Task: estimate the GGA-PBE result for Be5(P2O7)F6 (C2).
Answer: net magnetic moment 0.00 μB/atom

Task: estimate the r2SCAN+rVV10 result for orthorhombic thallium cadmium triiodide (Pnma, No. 62).
Answer: net magnetic moment 0.00 μB/atom

Task: estimate the r2SCAN+U result for monoclinic Ag2 Mn3 O8 (C2, No. 5).
Answer: net magnetic moment 0.54 μB/atom

Task: estimate the r2SCAN+rVV10 result for monoclinic H3 K1 Li2 O3 (P2$_1$/m, No. 11).
Answer: net magnetic moment 0.00 μB/atom

Task: estimate the r2SCAN+rVV10 result for monoclinic Cl6 Gd3 N1 (C2/m, No. 12) (remark: the magnetic order is undecided).
Answer: net magnetic moment 0.70 μB/atom

Q: What does r2SCAN+U give for monoclinic Mn2 O4 V1 (Cm, No. 8)?
A: The net magnetic moment is 0.00 μB/atom.

Task: estimate the r2SCAN meta-GGA result for cubic B1 Lu2 Rh6 (Fm-3m, No. 225).
Answer: net magnetic moment 0.00 μB/atom

Q: What does r2SCAN meta-GGA give for hexagonal Gd1 Mg6 Pt3 (P-6m2, No. 187) (remark: the magnetic order is undecided)?
A: The net magnetic moment is 0.00 μB/atom.

Task: estimate the r2SCAN+rVV10 result for hexagonal Nb1 O2 Rb1 (P6$_3$/mmc, No. 194).
Answer: net magnetic moment 0.00 μB/atom

Q: What does r2SCAN+rVV10 give for monoclinic Cl4 Co1 Cs1 (C2/c, No. 15)?
A: The net magnetic moment is 0.00 μB/atom.

Q: What does r2SCAN+rVV10 give for tetragonal Ag1 Cl3 Na2 (I4/mmm, No. 139)?
A: The net magnetic moment is 0.00 μB/atom.

Q: What does r2SCAN meta-GGA give for CrMoN2 (R3m)?
A: The net magnetic moment is 0.00 μB/atom.

Task: estimate the r2SCAN meta-GGA result for orthorhombic Co1 Cs1 S2 (Immm, No. 71).
Answer: net magnetic moment 0.00 μB/atom

Q: What does r2SCAN meta-GGA give for hexagonal Li1 Mo1 O4 Tl1 (P6$_3$, No. 173)?
A: The net magnetic moment is 0.00 μB/atom.

Q: What does r2SCAN+U give for Cs3NiO2(O2)2 (P-1)?
A: The net magnetic moment is 0.00 μB/atom.

Task: estimate the r2SCAN meta-GGA result for rhombohedral Co3 Mg1 Ni1 Sc1 (R3m, No. 160).
Answer: net magnetic moment 0.68 μB/atom